First-principles data

At the r2SCAN + spin-orbit coupling level, AlSiP (P3m1, trigonal) shows a undoped conductivity over relaxation time (a, 600 K) of 5e-05 ×10¹⁸ per Ω m s, a undoped conductivity over relaxation time (a, 900 K) of 0.0059 ×10¹⁸ per Ω m s, a undoped conductivity over relaxation time (c, 600 K) of 3.1e-05 ×10¹⁸ per Ω m s and a undoped conductivity over relaxation time (c, 900 K) of 0.0038 ×10¹⁸ per Ω m s.